Simulation summary

compound	system	functional	remark	result
hydrogen-terminated Si(001)-2×1 surface, in-plane strain −1.5% (positive = tensile)	reaction Ge2H6(g) + H* → GeH3* + GeH4(g) (exchange with a surface group; the molecule's Ge atom gives one of its own H atoms to the leaving group, and takes the surface's) at a surface Si atom, 2.29 nm² cell	rev-vdW-DF2//r2SCAN+rVV10	not checked against measurements	energy barrier measured from the adsorbed state 1.63 eV; relative energy of the transition state (zero = separated reactants) 1.31 eV; reverse barrier height with respect to the products in their adsorbed state 1.62 eV; max(E<sub>j</sub> − E<sub>i</sub>) over all states i and later states j of the reaction path, including the desorbed state 1.63 eV
bare Ru(0001)	reaction Hf(NMe2)4 → C8H23HfN4* + H* (by C-H scission; Hf(NMe2)4 = tetrakis(dimethylamido)hafnium), 1.01 nm² cell	optB88-vdW//r2SCAN+rVV10	r2SCAN+rVV10 missed its lab check on barriers; crowded by its periodic images	reaction barrier from the adsorbed state 0.49 eV; ΔE<sub>TS</sub> (vs. separated reactants) -2.73 eV
a-SiO<sub>2</sub> in the dried state (surface concentration of free OH: 1.4/nm²) with Si sites that are strained and exposed	reaction SiH3Me → SiCH5* + H* (SiH3Me = methylsilane), 1.45 nm² cell	optB88-vdW//r2SCAN+rVV10	r2SCAN+rVV10 missed its lab check on barriers; one patch of a glass that a learned potential made; the slab has a lower form	reaction barrier from the adsorbed state 0.46 eV; ΔE<sub>TS</sub> (vs. separated reactants) -0.09 eV
a-Ta<sub>2</sub>O<sub>5</sub> slab with 4.7 surface OH per nm²	reaction O-H* + Ru(C6H6)(chd) → O-Ru(C6H6)(chd·H)* (Ru(C6H6)(chd) = (benzene)(1,3-cyclohexadiene)ruthenium), 1.27 nm² cell	ωB97M-V//r2SCAN+rVV10	r2SCAN+rVV10 missed its lab check on barriers; a lower path may exist; one patch of a glass that a learned potential made; the slab has a lower form	reaction barrier from the adsorbed state 0.75 eV; ΔE<sub>TS</sub> (vs. separated reactants) -0.62 eV
bare Mo(110)	reaction HfCl4 → HfCl3* + Cl* (dissociative adsorption), 1.12 nm² cell	RPBE//r2SCAN+rVV10	r2SCAN+rVV10 missed its lab check on barriers	energy barrier measured from the adsorbed state 0.07 eV; relative energy of the transition state (zero = separated reactants) -0.92 eV; reverse barrier height E<sub>b</sub>,rev -0.01 eV
a-HfO<sub>2</sub> slab with 6.7 surface OH per nm²	reaction MoCl5 → MoCl4* + Cl*, 1.19 nm² cell	r2SCAN+rVV10	this method missed its lab check on barriers; includes a rearrangement of the surface; one patch of a glass that a learned potential made; other bonds change too	reaction barrier from the adsorbed state 0.35 eV
amorphous Al<sub>2</sub>O<sub>3</sub> at a coverage of 7.2 OH/nm² after conversion of one O-H* site to O-Ru(CO)<sub>3</sub>(tmm·H)* by Ru(tmm)(CO)<sub>3</sub> with no gaseous byproduct	reaction Ru(CO)3(tmm·H)* + H2 → RuH(CO)3* + tmm·H2, 1.11 nm² cell	HSE06-D3(BJ)//r2SCAN+rVV10	not checked against measurements; one patch of a glass that a learned potential made; the precursor's own reaction is doubtful; the slab has a lower form	reaction barrier from the adsorbed state 1.39 eV; ΔE<sub>TS</sub> (vs. separated reactants) 1.25 eV; reaction energy before product desorption, relative to the separated reactants -0.60 eV; reaction energy between isolated reactants and isolated products 0.93 eV; reaction energy from the separated reactants to the separated products, with the surface annealed -0.72 eV; reaction energy for desorption of the gaseous product 1.53 eV
amorphous Si2N2O with 1.7 NH2, 3.4 OH and 3.4 NH per nm²	reaction N-H* + SiH4 → N-SiH3* + H2, 1.18 nm² cell	r2SCAN+rVV10	this method missed its lab check on barriers; its edge-sharing tetrahedra may be unusually reactive; one patch of a glass that a learned potential made; the slab has a lower form	reaction barrier from the adsorbed state 1.53 eV; ΔE<sub>TS</sub> (vs. separated reactants) 1.23 eV
model native oxide of Cu: Cu<sub>2</sub>O(100), bridging OH coverage 5.6 per nm²	reaction Ru(EtCp)(NC4H4) → Ru(NC4H4)* + EtCp* (Ru(EtCp)(NC4H4) = (ethylcyclopentadienyl)(pyrrolyl)ruthenium), 1.43 nm² cell	rev-vdW-DF2//r2SCAN+rVV10	r2SCAN+rVV10 missed its lab check on barriers	reaction barrier from the adsorbed state 3.53 eV; ΔE<sub>TS</sub> (vs. separated reactants) 2.56 eV
clean InN (10-10)	reaction Sc (adatom) + In (top layer) → Sc (top layer) + In (adatom) (an adatom's exchange into the top layer), 1.61 nm² cell	HSE06-D3(BJ)//r2SCAN+rVV10	not checked against measurements; its electronic state is in doubt	E<sub>act</sub> 0.21 eV; reverse barrier height E<sub>b</sub>,rev 2.01 eV
clean (001) surface of C54-type TiSi<sub>2</sub>	reaction [C5H4N]* + MoO2Cl2 → Cl* + [C5H4N]MoO2Cl* at a full inhibitor layer of pyridine (bound by pyridine → C5H4N* + H*; 3.8 per nm²), 1.57 nm² cell	rev-vdW-DF2//r2SCAN+rVV10	not checked against measurements; from a constrained structure, not a true saddle; the adsorbed precursor is ionized, so this holds only at about one per cell; the slab has a lower form	reaction barrier from the adsorbed state 1.07 eV
hydroxylated rutile SnO<sub>2</sub>(110) with 4.7 terminal OH and 4.7 μ-OH per nm²	reaction O-H* + (O)2Sn(NMe2)2* → (O)3Sn(NMe2)* + HNMe2 (later ligand exchange; following O-H* + Sn(NMe2)4 → O-Sn(NMe2)3* + HNMe2 and then O-H* + O-Sn(NMe2)3* → (O)2Sn(NMe2)2* + HNMe2; the grafted Sn is bonded to two O of the surface), 1.29 nm² cell	HSE06-D3(BJ)//r2SCAN+rVV10	r2SCAN+rVV10 missed its lab check on barriers; no saddle was found; sensitive to the slab's thickness; the proton has already passed before the step; the starting fragment isn't quite the equation's	E<sub>act</sub> 1.96 eV
clean NiAl(110)	etch step HCl(g) → Cl (on 1 Al and 2 Ni) + H (on 1 Al and 1 Ni) (HCl breaking its H-Cl bond), 0.92 nm² cell	r2SCAN+rVV10	not checked against measurements	energy barrier from the adsorbed state 0.14 eV; apparent activation barrier relative to the separated reactants -0.10 eV; transition-state energy relative to the final state, E<sub>TS</sub> − E<sub>FS</sub> 1.29 eV
OH- and NH-terminated β-Si<sub>3</sub>N<sub>4</sub>(0001) (6.0 OH/nm², 6.0 NH/nm²)	reaction O-H* + HfCpCl3 → O-Hf(C5H5)Cl2* + HCl (HfCpCl3 = trichloro(cyclopentadienyl)hafnium), 1.50 nm² cell	r2SCAN+rVV10	this method missed its lab check on barriers; includes a surface proton's move; the slab has a lower form	reaction barrier from the adsorbed state 1.10 eV
bare TiN(100)	reaction phenol → C6H5O* + H* (by C-H scission, on the surface's metal atoms), 1.16 nm² cell	optB88-vdW//r2SCAN+rVV10	r2SCAN+rVV10 missed its lab check on barriers	reaction barrier from the adsorbed state 1.55 eV; ΔE<sub>TS</sub> (vs. separated reactants) 0.48 eV
bare tantalum (110) facet	etch step Cl2(g) → 2 Cl (each on 3 Ta) (Cl2 breaking its Cl-Cl bond), 1.23 nm² cell	r2SCAN+rVV10	not checked against measurements; no saddle was found	energy barrier from the start of the reaction path 0.00 eV
P-doped silica glass (PSG, atomic P/Si = 1/8, Si<sub>32</sub>P<sub>4</sub>O<sub>74</sub> supercell)	reaction P-O + NH3 → P-NH2 + H-O of one molecule with one P-O bond, at one 1.58 Å bond picked for a low transition state, with the attacked P bonded to 4 O, and the leaving O to 2 P at an angle of 132° to the bond	r2SCAN on r2SCAN+rVV10 geometries	barely checked against measurements; the glass is a bond-switching model; other bonds change too; probably about 0.2 eV too low, to judge by coupled cluster on molecules; includes the molecule's move from another atom, where it may react more easily	barrier to reaction from the molecule's energetically most favourable state beside the bond 2.05 eV
clean (111) surface of copper	reaction MoO2Cl2 → MoO2Cl* + Cl* at a full inhibitor layer of pyridine (bound by pyridine → C5H4N* + ½ H2; 4.7 per nm²), 1.48 nm² cell	r2SCAN+rVV10	not checked against measurements; the adsorbed precursor is ionized, so this holds only at about one per cell; the inhibitors move aside, over an unknown barrier	reaction barrier from the adsorbed state 1.63 eV
clean silicon (001) surface with a 2×1 reconstruction	reaction C2H2(g) → C2H2* (addition to dangling bonds; one C atom bonds to each site) at neighbouring atoms of two dimers in one row (bare Ge and bare Ge), 2.36 nm² cell	RPBE//r2SCAN+rVV10	r2SCAN+rVV10 missed its lab check on barriers; a state with two lone dangling bonds may have a lower, spin-polarized form	energy barrier measured from the adsorbed state 0.20 eV; relative energy of the transition state (zero = separated reactants) 0.14 eV; reverse barrier height E<sub>b</sub>,rev 1.23 eV
clean (110) surface of tungsten	reaction SiMe2Cl2 → SiC2H6* + Cl* + Cl* (in which further bonds part too; SiMe2Cl2 = dichlorodimethylsilane), 1.13 nm² cell	rev-vdW-DF2//r2SCAN+rVV10	r2SCAN+rVV10 missed its lab check on barriers	reaction barrier from the adsorbed state 0.38 eV; ΔE<sub>TS</sub> (vs. separated reactants) -0.31 eV
clean (111) surface of platinum	reaction SiMe3(NMe2) → SiMe3* + NMe2* (SiMe3(NMe2) = (dimethylamino)trimethylsilane), 1.07 nm² cell	RPBE//r2SCAN+rVV10	r2SCAN+rVV10 missed its lab check on barriers; its electronic state is in doubt	reaction barrier from the adsorbed state 1.16 eV; ΔE<sub>TS</sub> (vs. separated reactants) 1.73 eV
wurtzite ZnO(0001) with a bridging hydroxyl coverage of 5.6 OH/nm²	reaction O-GaEt2* + H2O → O-GaEt(OH)* + C2H6 (co-reactant's ligand exchange; following O-H* + GaEt3 → O-GaEt2* + C2H6; the grafted Ga is bonded to one O and one OH of the surface), 1.08 nm² cell	ωB97M-V//r2SCAN+rVV10	r2SCAN+rVV10 missed its lab check on barriers; a higher saddle may lie on the way; the barrier may be largely the molecule's release from another site; the polar slab has an unscreened field; the saddle covers only a later part of the step	energy barrier measured from the adsorbed state 1.65 eV; relative energy of the transition state (zero = separated reactants) 0.34 eV; reverse barrier height with respect to the products in their adsorbed state 1.67 eV
clean Si(001)-2×1 at an in-plane strain of −1.5%	reaction As (adatom) + Si (top layer) → As (top layer) + Si (adatom) (an adatom's exchange into the top layer), 2.29 nm² cell	r2SCAN+rVV10	not checked against measurements	E<sub>act</sub> 1.10 eV; reverse barrier height E<sub>b</sub>,rev 1.04 eV
hydroxylated m-ZrO<sub>2</sub>(-111) surface (4.5 bridging OH/nm²)	reaction Hf(OtBu)4 → Hf(OtBu)3* + OtBu* (Hf(OtBu)4 = tetrakis(tert-butoxo)hafnium), 1.33 nm² cell	rev-vdW-DF2//r2SCAN+rVV10	r2SCAN+rVV10 missed its lab check on barriers; a lower path may exist; crowded by its periodic images; includes a rearrangement of the surface; the saddle may be that of another motion	reaction barrier from the adsorbed state 1.03 eV
bare Al(111)	reaction SiMe3(NMe2) → SiMe3* + NMe2* (dissociative adsorption), 1.10 nm² cell	rev-vdW-DF2//r2SCAN+rVV10	r2SCAN+rVV10 missed its lab check on barriers	energy barrier measured from the adsorbed state 1.28 eV; relative energy of the transition state (zero = separated reactants) 0.57 eV; reverse barrier height E<sub>b</sub>,rev 0.80 eV; E<sub>a</sub>,overall (largest energy increase from any state to a later one) 1.28 eV